Computed values

Crystal, Space group, Functional, Remark, Relative energy E_rel (reference: Fd-3m ordering) [meV per atom]
orthorhombic NbW, "Cmmm, orthorhombic", vdW-DF3-opt2, doubtful, 13.14